Computed values

MnTl2CsCl5 in I4/mcm | hybrid DFT (HSE06) | calculated least direct gap: 4.32 eV | calculated band gap with spin-orbit coupling: 4.09 eV
MnHfV2O6 in P1 | hybrid DFT (HSE06) | calculated least direct gap: 2.52 eV | calculated band gap with spin-orbit coupling: 2.52 eV
Li3Ca2NpS6 in C2/m | hybrid DFT (HSE06) | calculated least direct gap: 2.12 eV
Tl2GeSe3 in P-1 | r²SCAN+rVV10 | calculated least direct gap: 1.41 eV | calculated band gap with spin-orbit coupling: 1.20 eV [experiment: band gap = 1.7 eV (triclinic)]
Ti3ZnLa2O10 in I-4m2 | DFT (r2SCAN) | calculated least direct gap: 2.73 eV
PdAgF4 in P21/c | DFT (r2SCAN) | calculated least direct gap: 0.28 eV
C11H17CoNO7S2 in C2/c | hybrid DFT (HSE06) | calculated least direct gap: 3.48 eV
Ga4CaSrO8 in Imm2 | hybrid DFT (HSE06) | calculated least direct gap: 4.39 eV | calculated band gap with spin-orbit coupling: 4.37 eV
KBiCdBr6 in P-31c | hybrid DFT (HSE06) | calculated least direct gap: 4.54 eV | calculated band gap with spin-orbit coupling: 3.34 eV | calculated least direct gap with spin-orbit coupling: 3.36 eV
Rb2YBiTe4 in P2/m | hybrid DFT (HSE06) | calculated least direct gap: 2.25 eV | calculated band gap with spin-orbit coupling: 1.49 eV | calculated least direct gap with spin-orbit coupling: 1.51 eV
PtNaRbP2 in Cmcm | hybrid DFT (HSE06) | calculated least direct gap: 1.22 eV | calculated band gap with spin-orbit coupling: 0.95 eV | calculated least direct gap with spin-orbit coupling: 1.17 eV
AuCs2Cl5 in I4mm | hybrid DFT (HSE06) | calculated least direct gap: 2.06 eV | calculated band gap with spin-orbit coupling: 1.75 eV | calculated least direct gap with spin-orbit coupling: 2.08 eV
RhKHCl6 in P1 | hybrid DFT (HSE06) | calculated least direct gap: 1.27 eV
HfSe3 in P21/m | hybrid DFT (HSE06) | calculated least direct gap: 1.29 eV | calculated band gap with spin-orbit coupling: 0.81 eV | calculated least direct gap with spin-orbit coupling: 1.22 eV [experiment: optical gap = 1.02 eV (ZrSe3 type, diffuse reflectance spectroscopy)]
KNaBr2 in R-3m | hybrid DFT (HSE06) | calculated least direct gap: 5.53 eV | calculated band gap with spin-orbit coupling: 5.36 eV | calculated least direct gap with spin-orbit coupling: 5.36 eV
EuHAsO4 in P2/c | hybrid DFT (HSE06) | calculated least direct gap: 1.79 eV
Pu3ZnK2O12 in P-1 | hybrid DFT (HSE06) | calculated least direct gap: 2.46 eV
SnRhCa2O6 in P21/c | hybrid DFT (HSE06) | calculated least direct gap: 1.77 eV
pyridine iodine monochloride in P-1 | hybrid DFT (HSE06) | calculated least direct gap: 2.95 eV | calculated band gap with spin-orbit coupling: 2.68 eV | calculated least direct gap with spin-orbit coupling: 2.70 eV
Ba2TeS in R3m | hybrid DFT (HSE06) | calculated least direct gap: 2.71 eV | calculated band gap with spin-orbit coupling: 2.17 eV | calculated least direct gap with spin-orbit coupling: 2.60 eV
BaLa2In2O7 in P42/mnm | hybrid DFT (HSE06) | calculated least direct gap: 4.09 eV | calculated band gap with spin-orbit coupling: 4.09 eV
LiAc4AuO8 in Cmmm | hybrid DFT (HSE06) | calculated least direct gap: 3.16 eV | calculated band gap with spin-orbit coupling: 3.01 eV | calculated least direct gap with spin-orbit coupling: 3.08 eV
URb2Sb3O12 in R-3m | hybrid DFT (HSE06) | calculated least direct gap: 0.20 eV
NbNaOCl4 in C2 | hybrid DFT (HSE06) | calculated least direct gap: 3.62 eV | calculated band gap with spin-orbit coupling: 3.53 eV
VPb2O2F5 in P-1 | hybrid DFT (HSE06) | calculated least direct gap: 3.94 eV | calculated band gap with spin-orbit coupling: 3.83 eV | calculated least direct gap with spin-orbit coupling: 3.90 eV
CoSrF4 in P21 | r²SCAN+U | calculated least direct gap: 3.96 eV
LiLa5Si4ON10 in P1 | hybrid DFT (HSE06) | calculated least direct gap: 3.48 eV | calculated band gap with spin-orbit coupling: 3.42 eV
Mg2HfVO6 in P1 | r²SCAN+U | calculated least direct gap: 1.28 eV | calculated band gap with spin-orbit coupling: 1.25 eV
ammonium aluminium borohydride in Fddd | r²SCAN+rVV10 | calculated least direct gap: 7.18 eV
Cs2IrCl4F2 in C2/m | hybrid DFT (HSE06) | calculated least direct gap: 1.76 eV
HfCaNa2Se4 in P2/m | hybrid DFT (HSE06) | calculated least direct gap: 1.66 eV | calculated band gap with spin-orbit coupling: 1.58 eV | calculated least direct gap with spin-orbit coupling: 1.58 eV
Sr4Sb2O in P21/m | hybrid DFT (HSE06) | calculated least direct gap: 1.10 eV | calculated band gap with spin-orbit coupling: 0.98 eV | calculated least direct gap with spin-orbit coupling: 0.98 eV